| Compound | Space group | Method | Calculated smallest vertical gap relative to the band gap E_g, both from DD-RSH-CAM [eV] |
|---|---|---|---|
| wolframite-type scandium niobate | P2/c | DD-RSH-CAM with spin-orbit coupling | 0.03 |
| spinel ZnGa2O4 | Fd-3m | DD-RSH-CAM with spin-orbit coupling | 0.18 |
| rhombohedral K2Sn2O3 | R-3m | DD-RSH-CAM with spin-orbit coupling | 0.00 |
| Ca6SnO8 | Fm-3m | DD-RSH-CAM with spin-orbit coupling | 0.11 |
| Rb3TaO4 | Pnma | DD-RSH-CAM with spin-orbit coupling | 0.03 |
| Sr2MgTeO6 | C2/m | DD-RSH-CAM with spin-orbit coupling | 0.00 |
| SrAl2S4 (strontium thioaluminate) | Fddd | DD-RSH-CAM with spin-orbit coupling | 0.02 |
| Zn2AuAlS4 | I-42m | DD-RSH-CAM with spin-orbit coupling | 0.00 |
| SnBr4 (tin(IV) bromide) | P21/c | DD-RSH-CAM with spin-orbit coupling | 0.00 |
| ordered Mg0.2Zn0.8S | P3m1 | DD-RSH-CAM with spin-orbit coupling | 0.00 |
| CdZnTe2 | I-42d | DD-RSH-CAM with spin-orbit coupling | 0.00 |
| MgHgSi2As4 | I-4 | DD-RSH-CAM with spin-orbit coupling | 0.00 |
| perovskite bismuth indate | Pna21 | DD-RSH-CAM with spin-orbit coupling | 0.10 |
| orthorhombic-I zirconia | - | DD-RSH-CAM with spin-orbit coupling | 0.16 |
| AgZnGaS3 | I-42d | DD-RSH-CAM with spin-orbit coupling | 0.00 |
| BaCaGa4O8 | Imm2 | DD-RSH-CAM with spin-orbit coupling | 0.00 |
| Ba3Al3N5 | P-1 | DD-RSH-CAM with spin-orbit coupling | 0.14 |
| Cd2Si2AsP3 | C2 | DD-RSH-CAM with spin-orbit coupling | 0.00 |
| lanthanum borogermanate stillwellite | P31 | DD-RSH-CAM with spin-orbit coupling | 0.01 |
| spinel cadmium indate | - | DD-RSH-CAM with spin-orbit coupling | 0.09 |
| Mg2ZnO3 | P-3m1 | DD-RSH-CAM with spin-orbit coupling | 0.15 |
| CdSb2S4 | C2/m | DD-RSH-CAM with spin-orbit coupling | 0.18 |
| Sc3BO6 | Pnma | DD-RSH-CAM | 0.22 |
| InBF4 (indium(I) tetrafluoroborate) | Pnma | DD-RSH-CAM with spin-orbit coupling | 0.02 |